Simulation summary

| crystal | space group | case | method | remark | result |
|---|---|---|---|---|---|
| MoCoB(012) slab | Pnma | NM calculation | DFT-r2SCAN | - | work function Φ 4.5 eV |
| Ti₄TaIr | C2/m | - | r2SCAN, with independent particles | - | film k at 365 nm 2.82; film refractive index at 365 nm 2.86 |
| AlTe | P63/mmc | - | r2SCAN+rVV10 | - | a-axis lattice thermal conductivity at room temperature (r2SCAN, phonon BTE) 24.28 W m-1 K-1; κL along b at room temperature (r2SCAN, phonon BTE) 24.28 W m-1 K-1; lattice thermal conductivity along the c axis at room temperature (BTE, r2SCAN) 1.77 W m-1 K-1; Λ at κ_cum/κL = 0.5 (r2SCAN phonon BTE, 300 K) 101.8 nm; lattice contribution to the thermal conductivity at room temperature (directional average, single isotope per element, r2SCAN + BTE) 18.94 W m-1 K-1; fractional four-phonon contribution to the inverse lifetime of heat-carrying phonons at room temperature from Boltzmann transport theory at the r2SCAN level 15.2 % |
| CaNi2Al | P63/mmc | - | DFT-r2SCAN | - | incompressibility 69 GPa |
| ScAlN₂ | Pmc2₁ | - | G0W0@r2SCAN | - | calculated minimum direct gap minus fundamental gap from G0W0, excluding exciton binding 0.08 eV |
| LiGe₃SbTe₅ | Cm | - | DFT-HSE06 | - | calculated bandgap 0.8 eV |
| perovskite NaMoO₃ | - | - | DFT-r2SCAN | the magnetic order is undecided | total magnetic moment per atom 0.0 μB/atom |
| CaV3O8 | C2/m | - | r2SCAN+U | without LO-TO splitting | highest optical phonon frequency at Γ 975 cm-1 |